## 4H-SiC, Al–H defect pair (Al_Si–H_i), 4H polytype, charge 0, Cs symmetry, local vibrational mode: the 4th highest of 4, a bend or wag of H across its bond to C, in a phonon gap
r²SCAN results
KE(defect H)/KE(mode): 0.52
angle of the mode eigenvector to the crystallographic c axis at the defect's hydrogen atom: 90 deg

## Mn at the Ir(111)/TiN(111) coincidence interface with Ti-terminated TiN, 1 solute per 1.02 nm², 16:13 surface unit cell match, twist angle 13.9°, TiN strain 0.8% and 0.8%
r²SCAN results
remark: this method missed its lab check; an idealized interface, with no sites tried inside the TiN; the conductor would break within itself first
Rice-Wang ΔW_sep per solute, solute retained on the cleaved Ir surface (< 0 embrittling): -0.26 eV
change in work of separation per area for cleavage that leaves the solute on iridium: -0.04 J/m²

## the reaction Ni(tmeda)Cl* → NiCl* + tmeda* on Ni-terminated δ-Ni2Si(100) (axes b < a < c), tmeda: tetramethylethylenediamine
rev-vdW-DF2 results
remark: the barrier may be far too high, as the path may not begin at the reactant's lowest pose
dTS(Ni-N), breaking bond: 2.47 angstrom
ν_imag of the transition state (magnitude, slab frozen): 2 cm-1
net charge on the adsorbate at the saddle point (Bader partitioning): -0.20 e
ZPE correction to Ea,fwd: -0.02 eV

## wurtzite GaN, Na replacing Ga (Na_Ga), charge +1, spin 3/2, about C3v symmetry, nucleus: N with 3 Ga at 1.90 to 1.91 Å and 1 Na at 2.22 Å, 3.55 Å from the atom with the most spin
DD-PBE0 on HSE06 geometries results
a_iso(¹⁴N): 5.21 MHz
¹⁴N dipolar HFCC A_dip (A∥ = A_iso + 2A_dip): 4.49 MHz
¹⁴N nuclear quadrupole coupling constant: 0.10 MHz
net spin within the atom's Voronoi cell: 0.286 electrons

## ferroelectric Pca2_1 Hf0.5Zr0.5O2(001) film sandwiched between Ir(110) electrodes under short-circuit conditions, 8 cation planes thick, ordered alloy, fcc Ir strained to fit the film, abrupt single-domain model, polarization counted from cubic fluorite, polarized from bottom to top, with one O vacancy in the outermost layer at the top interface, one per 79 Å², neutral cell, planes counted from the interface that the polarization points away from
r2SCAN+rVV10 results
remark: not checked against measurements
layer-resolved defect-induced band shift vs. EF (cation layer 7): -0.09 eV
layer-resolved defect-induced band shift vs. EF (cation layer 8): -0.01 eV

## monoclinic ZrO2(010) between TiN(001) electrodes with 5.5 more O per nm², N atom (bonded to 5 Ti at 2.01 to 2.40 Å and 1 La at 3.01 Å; bonded to the added La; in the electrode's outer plane) at La on Zr's site (2.8 Å into the monoclinic ZrO2(010) from the electrode's outer plane) in a stack
r²SCAN results
remark: one small model of the interface; includes a wider rearrangement of the stack
topological (Bader) charge of N in the ground state: -1.65 e

## gas-phase dissociative ionization e⁻ + InMe2I → InMeI + CH3⁺ + 2 e⁻
CCSD(T)//ωB97X-D3(BJ) results
remark: not checked against measurements
thermochemical threshold at 0 K: 12.44 eV

## gaseous bis(1-dimethylamino-2-methyl-2-propoxo)nickel (Ni(dmamp)2), C atom (bonded to 3 H and N; one of 4 alike), isolated molecule
RPBE ΔSCF on r2SCAN+rVV10 geometries results
remark: its lab check passed, but lacked some of these elements
carbon 1s ionisation energy referred to the vacuum level and calibrated against one measured line: 290.92 eV
carbon 1s core-electron binding energy shift (ΔCEBE) from C bonded to 4 H in gaseous CH4: 0.08 eV

## amorphous In-Ga-Zn-O (In:Ga:Zn = 1:3:6), O vacancy (charge +1; the missing O was bonded to 1 Ga and 3 Zn; nearest metals Zn at 2.1 Å, Zn at 2.2 Å, Zn at 2.5 Å, Ga at 2.5 Å and Ga at 3.1 Å)
HSE06 results
remark: not checked against measurements; a learned potential made the glass
excess energy over the mean of the next higher and next lower charge states (positive means never the ground state): 0.99 eV

## isolated Zn⁰–Pb⁰ atom pair, lowest electronic state found, classical scattering, repulsive part of the potential, vs. center-of-mass energy
scalar-relativistic Hartree-Fock results
remark: not checked against measurements
momentum-transport cross section for collisions at 100 eV: 4.85 Å²
momentum-transport cross section for collisions at 300 eV: 3.15 Å²
momentum-transport cross section for collisions at 1000 eV: 1.76 Å²
momentum-transport cross section for collisions at 3000 eV: 0.974 Å²

## amorphous In-Ga-Zn-O (In:Ga:Zn = 1:1:4), O atom (bonded to 3 Zn; to 1 In and 3 Zn without the defect; 1.59 Å from the defect) at interstitial H (charge -1; as a hydroxyl; nearest metals In at 2.5 Å, Zn at 2.7 Å, Zn at 2.7 Å, Zn at 2.7 Å and Zn at 2.7 Å)
r²SCAN results
remark: not checked against measurements; a learned potential made the glass; metals trap two of the electrons, and in HSE06 such forms are almost never as stable as charge +1; includes a lasting rearrangement of the glass; without the cell's charged background, about 0.2 eV higher per unit of positive charge; with the core hole its sign may differ
O 1s BE shift (initial state only) vs. mean O BE of the defect-free film: -0.52 eV
initial-state chemical shift of the O 1s XPS binding energy from the same atom's defect-free value: -0.96 eV

## clean (001)-oriented slab of monoclinic ZrO2, etch step *Zr + *OH + HF(g) → *Zr-F + H2O(g) (HF turning OH into H2O; once the site has reacted with 1 HF), 1.07 nm² supercell
transition-state theory on rev-vdW-DF2//r2SCAN+rVV10 results
remark: not checked against measurements; a barrierless path may exist; a lower path may exist; the products lie above the transition state; the surface is metastable, as it has a lower form
lg(r/s⁻¹) per free surface site at 250 °C, starting from the gas at a pressure of 1 Torr: 4.2
lg(r/s⁻¹) per free surface site at 600 °C, starting from the gas at a pressure of 1 Torr: 3.6
log10 of the first-order rate constant in s⁻¹ for reaction of the adsorbed reactant at 25 °C: 4.1
log10 of the first-order rate constant in s⁻¹ for reaction of the adsorbed reactant at 250 °C: 7.8
log10 of the first-order rate constant in s⁻¹ for reaction of the adsorbed reactant at 600 °C: 9.9

## amorphous In-Ga-Zn-O (In:Ga:Zn = 3:1:1), mean spectrum of 8 random O atoms, quenched sample no. 1, free of defects, convolved with a 1 eV broadening function, energies calibrated on the observed peak of ZnO
LAK with a full core hole on r2SCAN geometries results
remark: such values missed their lab check; a learned potential made the glass
onset energy of the oxygen K-edge NEXAFS spectrum at the 0.25 Mb level: 531.74 eV
E_centroid (O K-edge XAS, 528–548 eV): 538.35 eV
energy of the 1st of 2 peaks in the oxygen K-edge X-ray absorption spectrum: 534.3 eV
absorption peak position E_peak at the O K edge (peak 2 of 2): 546.1 eV

## amorphous-phase TiSi2O6, reaction Ti-O + H2O → Ti-OH + H-O of one molecule with one Ti-O bond, for cleavage of one typical Ti–O bond of length 1.8 Å, Ti center bound to 5 O, departing O bound to 1 Si and 1 Ti, Ti–O–Si angle 123°
r2SCAN on r2SCAN+rVV10 geometries results
remark: barely checked against measurements; a learned potential made the glass; probably about 0.2 eV too low, to judge by coupled cluster on molecules; the search is unsure in glasses with a metal; the attacked bond doesn't fully break; a higher saddle may lie on the way
transition state energy ETS (referenced to the free gas and pristine glass): 0.67 eV

## gas-phase reaction LiCp + H2O → Li(OH) + CpH
ωB97M(2)//PBE0-D3(BJ) results
remark: not checked against measurements; the saddle lies below the separated products; the barrier from the reactants' complex may be much higher
apparent enthalpy barrier of the single step at 298 K, relative to infinitely separated reactants: 42.5 kJ mol⁻¹

## MeSO3H adsorbed on hydroxylated anatase TiO2(001), with 4.7 terminal OH per nm², coverage 0.78 per nm², intact
rev-vdW-DF2//r2SCAN+rVV10 results
remark: not checked against measurements; the real surface's reconstruction is left out; at best metastable, as a reacted form is lower in r2SCAN+rVV10
ΔE_ads (negative means binding): -0.94 eV

## reaction Al(EtCp)Cl* → Al(EtCp)* + Cl* on Al-terminated RuAl(100)
harmonic transition-state theory on RPBE//rev-vdW-DF2 results
200 °C forward rate constant, log10(k/s⁻¹): 10.7
300 °C forward rate constant, log10(k/s⁻¹): 11.1
400 °C forward rate constant, log10(k/s⁻¹): 11.3

## Cu2O(100) with 5.6 bridging OH per nm² (a model of copper's native oxide), reaction Mo(MeCp)(CO)2(NO) → C8H6MoNO3* + H* (by C-H scission; Mo(MeCp)(CO)2(NO) = dicarbonyl(methylcyclopentadienyl)(nitrosyl)molybdenum), 1.43 nm² cell
rev-vdW-DF2//r2SCAN+rVV10 results
remark: not checked against measurements
ΔE_rxn (separated reactants → adsorbed products, surface annealed): 0.02 eV

## amorphous Al2O3 surface with an OH density of 7.2 nm⁻², reaction WCl5 → WCl4* + Cl*, lateral cell area 1.11 nm², under 10 Pa of gas
transition-state theory on r2SCAN+rVV10 results
remark: this method missed its lab check on sticking probabilities; a higher saddle may lie on the way; an unconfirmed saddle; includes a surface proton's move; one patch of a glass that a learned potential made; other bonds change too; the adsorbed molecule has a nearly broken bond; the product can fall back, so it assumes a further step that takes 1 s; the product is barely a minimum; the slab has a lower form; with estimated vibrations
log10 of the net turnover frequency in s⁻¹ at 150 °C, neglecting competing reactions: -5.1
log10 of the net turnover frequency in s⁻¹ at 250 °C, neglecting competing reactions: -4.0
log10 of the net turnover frequency in s⁻¹ at 350 °C, neglecting competing reactions: -3.2
log10 of the net turnover frequency in s⁻¹ at 450 °C, neglecting competing reactions: -3.0

## alpha-SnO (space group P4/nmm), interstitial Li
DD-RSH-CAM + a hydrogenic model with r2SCAN's band mass results
remark: an unsure finite-size correction; a lower state may be missing; the host's gap may be too wide; this method missed its lab check
(+/0) defect level above the top of the valence band: 0.49 eV
(+/0) defect level below the bottom of the conduction band: 0.01 eV

## clean Si(001)-(2×1) surface, band of the Si-Si stretch of SiH2 bonded to two Si (mixed with the motion of the slab's own bonds; the lower in wavenumber of 2 such; one mode per cell) at the reacting site after the step SiH2(g) → SiH2* (at the two atoms of one dimer (bare Si and bare Si)), 2.4 nm² surface cell
GGA-PBEsol results
remark: the product may have lower forms; less sure, as it couples to atoms that were held
harmonic vibrational frequency: 412 cm-1

## O vacancy occupied by a single H atom in amorphous In-Ga-Zn-O (In:Ga:Zn = 1:3:2), q = -1, H–Zn = 1.63 Å, H–Ga = 1.77 Å, nearest O at 2.52 Å from H
r²SCAN results
remark: a learned potential made the glass; this method's wavenumbers just missed their lab check
highest H vibrational frequency in the harmonic approximation: 1604 cm-1
Bader atomic charge of H: -0.45 e

## gas-phase dissociative electron attachment e⁻ + TaCl5(py) → TaCl4(py)⁻ + Cl, py: pyridine
PBE0-D3(BJ)//ωB97X-D3(BJ) results
remark: not checked against measurements
thermochemical threshold at 0 K: 1.91 eV

## La-doped polar orthorhombic HfO2 (Pca2₁) with La on 6.25% of cation sites and charge-compensating vacancies on 1.56% of O sites, (111) growth plane, +1% biaxial strain, disorder represented by a single quasi-random Hf30La2O63 supercell
LDA results
remark: not checked against measurements
cell parameter a: 5.229 angstrom
unit-cell dimension along the b axis: 5.024 angstrom
c: 5.062 angstrom

## NbP (space group I41md), free-standing 0.42 nm diameter [110] nanowire, 4 atoms per repeat, as Nb2P2, 300 K, current along the wire
r²SCAN results
remark: not checked against measurements; the relaxation wasn't fully converged; magnetic here, unlike the bulk, perhaps spuriously
G_ball: 1.50 G₀
ballistic electrical conductance divided by cross-section area: 0.856 ×10¹⁵ S/m²
ballistic conductance per unit area relative to bulk: 12.9
(σ/τ)/(σ/τ)_bulk at equal constant τ: 25.4
majority-spin fraction of the ballistic conductance: 67 %

## amorphous hydrogenated silicon carbonitride (a-SiCN:H) containing 39 at.% hydrogen (Si36N22C28H54 model), reaction Si-H + HF → Si-F + H2 of one molecule with one Si-H bond, single site chosen for low TS energy, bond length: 1.5 Å, attacked Si coordination: 1 H + 2 N + 1 C, leaving H coordination: 1 Si
r2SCAN on r2SCAN+rVV10 geometries results
remark: the same calculation in r2SCAN+rVV10 missed its lab check on reaction energies; the glass is a bond-switching model
ΔE_rxn (vs. free molecule + empty glass, by-product removed to the gas phase, negative = favourable): -1.60 eV

## amorphous In-Ga-Zn oxide (In:Ga:Zn = 4:2:3), O atom (bonded to 1 In, 1 Ga and 1 Zn; 2.91 Å from the defect) at an O vacancy (charge 0; the missing O was bonded to 3 In; nearest metals In at 1.6 Å, In at 2.0 Å, In at 2.2 Å, Ga at 3.0 Å and Zn at 3.2 Å)
LAK on r2SCAN geometries results
remark: such values missed their lab check; a learned potential made the glass; the sign means little, as η is near 1
¹⁷O quadrupolar coupling constant C_Q: -4.79 MHz

## alpha-Si3N4 (space group P31c, trigonal), Ti replacing Si (Ti_Si), 6c Wyckoff site, 4 N neighbors, mean distance 1.74 Å
r²SCAN results
remark: the spin is unsure
number of unpaired electrons (q = 0): 0.0
number of unpaired electrons (q = -1): 1
number of unpaired electrons (q = -2): 2
local magnetic moment on the Ti atom in charge state -1, within its PAW sphere: 0.83 Bohr magnetons
local magnetic moment on the Ti atom in charge state -2, within its PAW sphere: 1.40 Bohr magnetons

## *CH2N → *HCN + *H over Cu(111)
optB88-vdW//rev-vdW-DF2 results
remark: the same calculation in rev-vdW-DF2 missed its lab check
barrier height from the adsorbed reactant to the transition state: 1.23 eV

## short-circuited SrVO3(001)/wurtzite AlN(0001)/SrVO3(001) capacitor with SrO-terminated electrodes, 8 cation planes thick, cubic perovskite SrVO3 strained to fit the film, single domain
r2SCAN+rVV10 results
remark: not checked against measurements; an electrode reconstructed; an interface reacted; sensitive to spin; a band edge is near the Fermi level in r2SCAN+rVV10, so carriers may spill into the film
displacement field D in the middle of the film: 108.6 μC/cm²

## Si dangling bond with mixed back-bonding (two C, one N) near nitrided-SiO2-covered 4H-SiC(11-20), 0.6 Å into the 4H-SiC from interface 1, total charge 0, reaction: Si• + HF → Si-F + H
LC-ωPBE results
remark: one path at one site in one model; the products have a lower arrangement; not checked against measurements
energy of the transition state relative to the final state: 1.17 eV
reaction energy (negative = exothermic): -0.37 eV

## α-cristobalite SiO2(101) with 4.9 single silanols per nm², band of the Si-O stretch of OH bonded to Si (mixed with the bend of OH bonded to Si; motion of the slab's own bonds; 4 modes per cell) at the reacting site before the step O-H* + RuCp2 → O-Ru(C5H5)* + CpH, 1.6 nm² cell
GGA-PBEsol results
remark: not checked against measurements
infrared band strength per cell for out-of-plane polarisation: 300 km/mol